With rev-vdW-DF2, we obtain for C12 Ge2 Y3 [P-3m1] an E_form of -0.27 eV per atom.
With DFT-r2SCAN, we obtain for Cd1 Co2 In5 [Cccm] an E_form of 0.08 eV per atom.
With DFT-r2SCAN, we obtain for Ag1 Ni2 O4 Pd1 [C2/m] an E_form of -0.84 eV per atom.
With DFT-r2SCAN, we obtain for Ca2 Na1 O4 Sc1 [I4/mmm] an E_form of -3.11 eV per atom.
Calculations on B6 V1 W2 [R-3m] with DFT-r2SCAN yield an E_form of -0.49 eV per atom.
Calculations on Li5SbO5 [C2/m] with DFT-r2SCAN yield an E_form of -2.04 eV per atom.
With DFT-r2SCAN, we obtain for Mg1 O6 Sb1 Sr2 [Fm-3m] an E_form of -2.48 eV per atom.
With DFT-r2SCAN, we obtain for O4 Pt1 Sn1 [I41md] an E_form of -1.23 eV per atom.
Calculations on PtHgSb [F-43m] with r2SCAN+rVV10 yield an E_form of -0.17 eV per atom.
With r2SCAN+rVV10, we obtain for S5 Y2 Zr1 [Pnma] an E_form of -2.22 eV per atom.
With DFT-r2SCAN, we obtain for Ba2 Hg2 La1 Zn1 [P4/mmm] an E_form of -0.44 eV per atom.
Calculations on C2 Cl2 Zr3 [P63/mmc] with DFT-r2SCAN yield an E_form of -1.53 eV per atom.
With r2SCAN+rVV10, we obtain for Cd2ZnO3 [Imm2] an E_form of -1.33 eV per atom.
Calculations on As1 P1 Ru1 [Pmn21] with DFT-r2SCAN yield an E_form of -0.56 eV per atom.
With r2SCAN+rVV10, we obtain for F5 Mo1 N1 O3 [Cm] an E_form of -1.82 eV per atom.
With DFT-r2SCAN, we obtain for Ag1 B1 S2 [I-42d] an E_form of -0.33 eV per atom.
Calculations on Ge1 Mg2 Sb4 Sn1 [I-4] with DFT-HSE06 yield an E_form of -0.17 eV per atom.
Calculations on Ag1 La1 O2 [R-3m] with r2SCANh yield an E_form of -2.39 eV per atom.
Calculations on Al1 Si1 Te1 [R-3m] with r2SCAN+rVV10 yield an E_form of -0.29 eV per atom.
Calculations on As2 Ba1 Be8 P4 [I-4m2] with r2SCAN+rVV10 yield an E_form of -0.46 eV per atom.
With DFT-r2SCAN, we obtain for Mg8 N16 Sn7 Ti1 [R-3m] an E_form of -0.55 eV per atom.
Calculations on O1 Ra3 Sn1 [Pm-3m] with r2SCAN+rVV10 yield an E_form of -1.47 eV per atom.
With DFT-HSE06, we obtain for Li4 Nb3 O12 Ta1 [R3] an E_form of -2.69 eV per atom.
Calculations on As2 H1 La2 P3 Si2 [P21] with DFT-r2SCAN yield an E_form of -0.84 eV per atom.
With DFT-r2SCAN, we obtain for As1 Li1 Te2 [R-3] an E_form of -0.41 eV per atom.
With DFT-r2SCAN, we obtain for C3 Hf3 Mg4 N13 Zr9 [R3m] an E_form of -1.66 eV per atom.
With DFT-r2SCAN, we obtain for Cd1 Cs6 Pb6 Tl6 [R-3] an E_form of -0.24 eV per atom.
Calculations on TiNbO4 [Pc] with r2SCAN+U yield an E_form of -3.12 eV per atom.
With r2SCAN+rVV10, we obtain for As1 Sb3 Sn2 Zn2 [C2] an E_form of -0.11 eV per atom.
Calculations on Dy2GeSe [C2/c] with DFT-r2SCAN yield an E_form of -1.64 eV per atom.
With r2SCAN+U, we obtain for Ce1 Cu2 O4 Sr1 [C2/m] an E_form of -2.41 eV per atom.
With DFT-r2SCAN, we obtain for Al1 Ga1 O4 Si1 [R3c] an E_form of -2.60 eV per atom.